First-principles data

Q: What does r2SCAN meta-GGA give for wurtzite-type ZnO substituted with sodium on 8.33% of the cation sites and compensating oxygen vacancies on 4.17% of the oxygen sites (fully relaxed, single Zn44Na4O46 SQS) (remark: the same calculation in r2SCAN+rVV10 missed its lab check)?
A: The ε_∞ perpendicular to c is 4.24 and the ε_∞ parallel to c is 4.31.